We ran PBE0-D3(BJ)//ωB97X-D3(BJ) on gaseous Ru(OMe)2⁺ (doublet, cation of: dimethoxoruthenium) (remark: a ground state's spin is unsure) and found that its E_elec(S = 3/2) − E_elec(S = 1/2) is 0.04 eV.